DFT results

According to RPBE, W substituting for Cu at the Σ5 (310)[001] symmetric tilt grain boundary in fcc Cu (one W atom per 0.20 nm² of boundary, pulled along its normal at 0 K with the lateral lattice held, 40-site bicrystal 3.6 Å across at its narrowest with boundaries 12 Å apart, strain counted from the clean bicrystal's length, tension positive) has a normal stress at 18% elongation of 16.3 GPa and a normal stress at 18.75% elongation of 16.6 GPa.